Simulation summary

Pt5S4Se3Te3 (P1) by r2SCAN+D3(BJ) → unit-cell parameter a 3.754 Å, b-axis lattice constant 6.447 Å, unit-cell edge length c 13.96 Å